Computed values

## V₄CN (space group C2/m)
r²SCAN results
formation energy: -0.81 eV per atom

## CdZn₄O₅ (space group I-4m2)
Boltzmann equation in r2SCAN results
share of the lattice thermal conductivity that is tunnelling between modes at 300 K by the Boltzmann equation in r2SCAN: 1.49 %
ratio of the best direction's lattice thermal conductivity to the worst's at 300 K by the Boltzmann equation in r2SCAN: 2.23
lattice thermal conductivity in its worst direction at 300 K by the Boltzmann equation in r2SCAN: 8.51 W/(m K)
mean width of the phonons, as a share of their frequency, at 300 K by the Boltzmann equation in r2SCAN: 0.95 %
mean lattice thermal conductivity in r2SCAN at 300 K: 15.5 W/(m K)

## Tl₂Cu₂SnS₄ (space group Ibam)
r2SCAN+rVV10 results
shear modulus: 15 GPa
Young's modulus: 40 GPa

## Li₂V₄O₁₁ (space group C2)
r2SCAN+D4 results
calculated least direct gap: 1.87 eV

## Zr₃Zn₃C (space group Fd-3m)
r²SCAN results
formation energy: -0.56 eV per atom

## silicon disulfide (space group P2₁/c)
HSE results
calculated least direct gap: 4.28 eV

## LuGa3 (space group Pm-3m), (221) surface
r²SCAN results
work function: 3.95 eV

## Pd₆HgTe₂ (space group I4mm)
r2SCAN+rVV10 results
formation energy: -0.29 eV per atom

## CaZn₂As₂ (space group P-3m1)
r²SCAN results
formation energy: -0.81 eV per atom

## InAl₂F₉ (space group P321), (10-10) facet
r²SCAN results
surface energy: 0.91 J/m²

## Ca2Y2Al4O11 (space group Cm)
r²SCAN results
bulk modulus: 168 GPa

## GaAlP₂ (space group P-4m2)
a calculation of effective masses (r2SCAN on HSE06's structure, without spin-orbit coupling) results
distance from the electrons' edge to the other spin's: 0.00 eV
electrons' distance to the next band at their edge: 0.15 eV
holes' least distance to the next band, among the states near their edge: 0.00 eV
hole mass in the lightest direction: 0.50 mₑ
hole mass in the heaviest direction: 0.53 mₑ
distance from the holes' edge to the other spin's: 0.00 eV